DFT results

At the HSE06+D3(BJ) level, Hf4Ta4Te3Se (I4mm) shows a theoretical band gap of 0.00 eV.

According to DFT-HSE06, a (100)-oriented surface of Ir₂PdSi₂ (P4/mbm) (14.0 Å thick film) has a theoretical band gap of 0.00 eV.

According to DFT-r2SCAN, a (101̄0)-oriented surface of Mo₂Zn (P3̄m1) (15.3 Å thick film) has a theoretical band gap of 0.00 eV.

At the BEEF-vdW level, a (101̄0)-oriented surface of Sc₄RuZnGa₂ (R3̄m) (4.0 Å thick film) shows a theoretical band gap of 0.00 eV.

At the SOGGA level, a (010)-oriented surface of V₁₁Cr (Cmmm) (12.5 Å thick film) shows a theoretical band gap of 0.00 eV.

According to DFT-HSE06, the (010) surface of NbNiGe (Pnma) (5.6 Å film) has a theoretical band gap of 0.00 eV.

At the r2SCAN+SOC level, a (110)-oriented surface of Ti₂MoAl (P4/mmm) (13.7 Å thick film) shows a theoretical band gap of 0.00 eV.

According to HSE12s, a (110)-oriented surface of ZrRuNiIn (F4̄3m) (6.7 Å thick film) has a theoretical band gap of 0.00 eV.

At the DFT-PBEsol level, a (010)-oriented surface of Sc₃As₂ (Pnma) (7.7 Å thick film) shows a theoretical band gap of 0.00 eV.

According to DFT-HSE06, a (001)-oriented surface of HfAs (Cmcm) (4.4 Å thick film) (remark: doubtful) has a theoretical band gap of 0.33 eV.

At the DFT-HSE06 level, NbPd2Al3 (P4/mmm) shows a theoretical band gap of 0.00 eV.

At the HISS level, Fe₄CoPd₂Ni (I4/mmm) shows a theoretical band gap of 0.00 eV.

According to BEEF-vdW, a 2D form of SnGeTe₃ (P3̄1m) (3-layer) has a theoretical band gap of 0.00 eV.

According to HSEsol, a (0001)-oriented surface of Mg₂In₇ (P3̄1m) (14.4 Å thick film) has a theoretical band gap of 0.00 eV.

According to DFT-HSE06, a (001)-oriented surface of Ta₂W (I4/mmm) (9.8 Å thick film) has a theoretical band gap of 0.00 eV.

According to DFT-HSE06, K₂NaIrBr₆ (C2/m) has a theoretical band gap of 3.18 eV.